DFT results

Sr$_2$Lu$_2$CP$_2$ (space group P$\bar{6}$m2, No. 187), neutral vacancy on the C sublattice, 28-atom supercell, -0.75% in-plane biaxial strain, (0001)-oriented in the ordered crystal's frame by DFT-PBEsol => average outward relaxation of the first-neighbor shell around the defect 0.110 Å, largest host-atom relaxation distance 0.121 Å
Ti$_7$VC$_2$N$_6$ (space group P1, No. 1), neutral vacancy on the Ti sublattice (site 7 of 7), 32-atom supercell by DFT-r2SCAN => average outward relaxation of the first-neighbor shell around the defect 0.057 Å, largest host-atom relaxation distance 0.116 Å
RuIr$_3$ intermetallic (space group Pm$\bar{3}$m, No. 221), neutral vacancy on the Ru sublattice, 32-atom supercell by DFT-r2SCAN => average outward relaxation of the first-neighbor shell around the defect -0.006 Å, largest host-atom relaxation distance 0.006 Å
CaZn3F8 (space group Cm), neutral Zn vacancy (site 1 of 3), 36-atom cell by DFT-r2SCAN => average outward relaxation of the first-neighbor shell around the defect 0.169 Å, largest host-atom relaxation distance 0.375 Å